DFT results

Formula, Space group, Case, Method, Remark, Result
N/Cu(111) at a coverage of 1.5 atoms/nm², -, "recoil ejection of N from the surface, outermost surface N, 3-fold coordinated to Cu, one run after a 3.786 eV kick straight out along the normal, lateral cell area 0.66 nm², 0 K", r²SCAN molecular dynamics, -, gain in potential energy (at 7.93 fs) 1.29 eV; gain in potential energy (at 18.96 fs) 2.61 eV; gain in potential energy (at 34.93 fs) 3.14 eV; gain in potential energy (at 54.58 fs) 3.40 eV; gain in potential energy (at 82.65 fs) 3.57 eV
the reaction AlH(CH3)2I* + Cu* → Al(CH3)2I* + CuH* on Al/Cu-terminated θ-CuAl2(101), -, -, optB88-vdW//rev-vdW-DF2, this method puts whole depositions too far uphill; a bond is so stretched that an adsorbate may be little more than its pieces; an adsorbate has partly split, reaction energy (each species adsorbed separately) 0.17 eV
rutile titanium dioxide, -, "W_Ti, charge 0, spin 1, about Cs symmetry, nucleus: O with 2 Ti at 1.95 to 2.00 Å and 1 W at 1.99 Å, 4.6 Å from the atom with the most spin, mean of 2 alike", HSE, -, principal ¹⁷O hyperfine value (smallest in size) 4.57 MHz; principal ¹⁷O hyperfine value (middle in size) -4.72 MHz; principal ¹⁷O hyperfine value (largest in size) 4.77 MHz; core-polarization part of the isotropic ¹⁷O hyperfine coupling 1.15 MHz
"hydrogenated amorphous silicon carbonitride (a-SiCN:H, 21 at.% H, Si₄₆N₃₂C₂₆H₂₈ cell)", -, "one CH4 molecule, at one cell's bottleneck, in a ring of 10 Si, 6 C and 4 N atoms, centred 1.82 Å from the nearest atom of the undisturbed glass, closest contact H to H 1.73 Å", r²SCAN on r²SCAN+rVV10 geometries, "not checked against measurements; the glass is a bond-switching model; for the intact gas, which may also react with the glass", "barrier to permeation (highest point of the easiest path through the glass, relative to the free gas) 1.28 eV"
GaN (gallium nitride), -, "nearest-neighbor Al_Ga–P_N pair, N↑ − N↓ equivalent to 1 μB at q = +1 and 0 μB at q = 0", DD-r²SCAN + one-dimensional multiphonon theory with HSE06 coupling, "the pair isn't bound at some charges; from an extrapolated curve; near or past the s-wave limit, so it only shows fast capture; such values missed their lab check badly, and real capture can be far faster", direct multiphonon capture cross-section at 300 K (hole capture at charge 0) 9.2e-14 cm²
ordered Hf₀.₅Zr₀.₅O₂, "Pc, No. 7", "nearest-neighbor Mg_Hf–V_O pair, O site, 2 Hf + 1 Zr neighbours at a mean 2.11 Å, net moment 1 μB at charge +1 and 0 μB at charge 0", HISS, one charge is never the lowest (negative U); such values missed their lab check, emission width at 0 K (electron capture at charge +1) 0.61 eV
CH₃CH₂I(ads) → CH₃CHI(ads) + H(ads) on Mo(110) at a N(CH₃)₂ precoverage of 4.5 nm⁻², -, surface cell area 1.12 nm², optB88-vdW//rev-vdW-DF2, "the same calculation in rev-vdW-DF2 missed its lab check on clean surfaces' barriers; the layer rearranges into a higher form than its reference, and a lower one may exist; the clean surface's value is doubtful; a reactant or product has no intact minimum; further bonds break past the saddle", "energy of the transition state less that on the clean surface, both relative to the gas 2.28 eV"
GaAs (gallium arsenide), "F4̄3m, No. 216", "uniaxial tension along [100] superimposed on a constant hydrostatic pressure of 8 GPa, other stress components relaxed, stress and strain relative to the hydrostatic state", r²SCAN, past the first instability in r2SCAN, distance between the Ga-As neighbours that the load stretches most (at 25% tensile strain) 2.507 Å
monoclinic zirconia, "P2₁/c, No. 14", "nearest-neighbor Hf_Zr–N_O pair, charge state +2, 3-fold coordinated O site, C1 symmetry", r²SCAN, -, bond length N-O (at the defect) 1.389 Å; net spin moment 1 μB
zinc blende AlN with In on 16.7% of the cation sites and Gd on 16.7% of the cation sites, -, "stress-free, one quasi-random Al32In8Gd8N48 cell", r²SCAN+rVV10, not checked against measurements, lattice constant a 4.618 Å
MoP (molybdenum phosphide), "P6̄m2, No. 187", Sc_Mo, RPBE on r²SCAN geometries, not checked against measurements, solution energy (against bulk Sc and bulk Mo) -0.52 eV
adsorbate-free MgO(100), -, "ordered monolayer of the amine C4H11N (R-NH2 → RNH2*, R = butyl), 4.55 molecules/nm², 2 per cell", r²SCAN+rVV10 on rev-vdW-DF2 geometries, not checked against measurements, "reaction energy per molecule (from the uncoated surface and the gas, negative if favourable) -0.95 eV"
amorphous Ga2O3, -, "Ga atom (bonded to 4 O; 3.74 Å from the defect) at interstitial H (charge -1; as H on metal; nearest metals Ga at 1.6 Å, Ga at 2.5 Å, Ga at 3.0 Å, Ga at 3.2 Å and Ga at 3.3 Å)", r²SCAN, "not checked against measurements; a learned potential made the glass; usually not the lowest form at this charge; includes a lasting rearrangement of the glass; without the cell's charged background, about 0.2 eV higher per unit of positive charge; with the core hole its sign may differ", initial-state Ga 1s binding-energy shift (relative to its element's mean in the defect-free film) -0.15 eV; initial-state Ga 1s binding-energy shift (relative to the same atom without the defect) 0.08 eV
hydroxylated hexagonal La₂O₃(0001) surface at a coverage of 10.0 OH nm⁻², -, "C atom (in C4H10Al; bonded to 3 H and C; one of 2 alike) of the adsorbed product of the step O-H* + AlEt3 → O-AlEt2* + C2H6, 0.83 nm⁻² coverage", r²SCAN ΔSCF on r²SCAN+rVV10 geometries, "its lab check passed, but had no case like this; one of several forms of this termination; the surface is metastable, as it has a lower form; the product may have lower forms; a little less sure, as it converged slowly", "core-level C 1s binding energy (from the vacuum level of the adsorbate-free surface, calibrated to one measured line) 288.78 eV"
low-cristobalite SiO₂(101) (single-silanol coverage: 4.9 nm⁻²), -, "band of the S-H stretch of SH bonded to Mo (one mode per cell) at the reacting site after the step O-MoCl4* + H2S → O-MoCl3(SH)* + HCl (earlier: MoCl5 binds at O-H and loses Cl as HCl), cell area 1.6 nm²", rev-vdW-DF2, not checked against measurements; the product may have lower forms, "infrared intensity (per cell, field normal to the surface) 0.0 km/mol"
gaseous CoCp(thf), -, name: (cyclopentadienyl)(tetrahydrofuran)cobalt, B2GP-PLYP-D3(BJ)//ωB97X-D3(BJ), not checked against measurements; the ion is at best metastable, anion vertical detachment energy (the anion is in loosely held pieces) 1.20 eV